With hybrid DFT (HSE06), we obtain for Sn$_{2}$Pr (Cmmm, #65) a density of states within about 0.2 eV of the Fermi level of 0.372 states/eV per atom, a spin polarisation near the Fermi level of -1.25 % and a largest spin moment on one atom of 2.035 μB.

Calculations on a (110) film of MgZrZn2 (about 12 Å thick, with Hf for the outermost Mg) with hybrid DFT (HSE06) yield a density of states within about 0.2 eV of the Fermi level of 0.499 states/eV per atom.

With DFT (LDA), we obtain for a (10$\bar{1}$0) thin film of Pt$_{2}$Ir (~12 Å thick ({211} of the parent cubic lattice), outermost Pt replaced by Pd) a density of states within about 0.2 eV of the Fermi level of 1.577 states/eV per atom.

Calculations on a (100)-oriented Ag$_{7}$Au$_{3}$ surface (C2/m, #12) (film thickness 14.4 Å) with DFT (r2SCAN) yield a density of states within about 0.2 eV of the Fermi level of 0.299 states/eV per atom.

Calculations on a (110)-oriented Ni$_{3}$CoSc$_{4}$ surface (P4/mmm, #123) (film thickness 11.0 Å) with DFT (r2SCAN) (remark: doubtful) yield a density of states within about 0.2 eV of the Fermi level of 0.593 states/eV per atom.

Calculations on a (100)-oriented Bi$_{2}$Mn$_{2}$Ba surface (I4/mmm, #139) (film thickness 6.8 Å) with DFT (PBEsol) (remark: not the ground state) yield a density of states within about 0.2 eV of the Fermi level of 0.676 states/eV per atom and a largest spin moment on one atom of 3.075 μB.

With vdW-DF3-opt1, we obtain for In$_{4}$Ag$_{2}$Au$_{3}$ (P3m1, #156) (remark: doubtful) a density of states within about 0.2 eV of the Fermi level of 0.350 states/eV per atom.

With DFT (PBEsol), we obtain for a (100)-oriented Co$_{3}$Mo surface (Pmmn, #59) (film thickness 8.0 Å) a density of states within about 0.2 eV of the Fermi level of 1.128 states/eV per atom, a spin polarisation near the Fermi level of -36.59 % and a largest spin moment on one atom of 0.946 μB.

With DFT (PBEsol), we obtain for the (001) surface of HfB12 (Fm-3m) (3.7 Å film) a density of states within about 0.2 eV of the Fermi level of 0.474 states/eV per atom.

Calculations on a (010)-oriented CoNb$_{2}$Si$_{2}$ surface (C2/m, #12) (film thickness 3.7 Å) with r²SCAN+rVV10 yield a density of states within about 0.2 eV of the Fermi level of 0.809 states/eV per atom.

Calculations on a (11$\bar{2}$0)-oriented BiInAuNi$_{3}$ surface (P3m1, #156) (film thickness 8.8 Å) with MS-PBEl yield a density of states within about 0.2 eV of the Fermi level of 0.702 states/eV per atom.

Calculations on Sc$_{3}$SiSe$_{2}$ (Immm, #71) with DFT (LDA) yield a density of states within about 0.2 eV of the Fermi level of 0.349 states/eV per atom.

With DFT (PBEsol), we obtain for BiAgYb (P6$_{3}$mc, #186) (remark: doubtful: the average over energy may be far from the value at the Fermi level itself, and can even change the other way) a density of states within about 0.2 eV of the Fermi level of 1.462 states/eV per atom.

Calculations on SnCu$_{2}$P$_{2}$ (P$\bar{3}$m1, #164) with HISS yield a density of states within about 0.2 eV of the Fermi level of 0.312 states/eV per atom.

With DFT (LDA), we obtain for Al$_{3}$Y$_{2}$Si$_{2}$ (C2/m, #12) a density of states within about 0.2 eV of the Fermi level of 0.298 states/eV per atom.

With DFT (r2SCAN), we obtain for a (100)-oriented ZnCuSrGe$_{2}$ surface (P4/nmm, #129) (film thickness 6.4 Å) (remark: doubtful) a density of states within about 0.2 eV of the Fermi level of 0.424 states/eV per atom.

Calculations on a (010)-oriented Al$_{2}$Fe$_{3}$ surface (Fdd2, #43) (film thickness 9.2 Å) with DFT (r2SCAN) yield a density of states within about 0.2 eV of the Fermi level of 0.575 states/eV per atom, a spin polarisation near the Fermi level of -40.21 % and a largest spin moment on one atom of 2.695 μB.

Calculations on a (110) film of BaSr2Zn (about 8 Å thick (on the ordered crystal's own axes), with K for the outermost Ba) with hybrid DFT (HSE06) yield a density of states within about 0.2 eV of the Fermi level of 0.933 states/eV per atom.

With WC, we obtain for Ga$_{3}$Mg (Pm$\bar{3}$m, #221) a density of states within about 0.2 eV of the Fermi level of 0.352 states/eV per atom and a mean Fermi velocity of 12.47 10⁵ m/s.

Calculations on La$_{5}$PSe$_{4}$ (I4/mmm, #139) with HISS yield a density of states within about 0.2 eV of the Fermi level of 0.375 states/eV per atom.

With GAM, we obtain for a (10$\bar{1}$0)-oriented Al$_{3}$PdZr$_{2}$ surface (P6$_{3}$/mmc, #194) (film thickness 13.9 Å) a density of states within about 0.2 eV of the Fermi level of 0.942 states/eV per atom.

Calculations on a (110) thin film of Zr$_{2}$ScMg (thickness of about 9 Å, with substitution of the outermost Mg by Cd) with DFT (r2SCAN) yield a density of states within about 0.2 eV of the Fermi level of 1.339 states/eV per atom.

Calculations on BiIn (Pmmn, #59) with hybrid DFT (HSE06) yield a density of states within about 0.2 eV of the Fermi level of 0.389 states/eV per atom and a mean Fermi velocity of 12.20 10⁵ m/s.

Calculations on a (100)-oriented AlCuNi$_{2}$ surface (I4/mmm, #139) (film thickness 5.6 Å) with hybrid DFT (HSE06) yield a density of states within about 0.2 eV of the Fermi level of 0.242 states/eV per atom.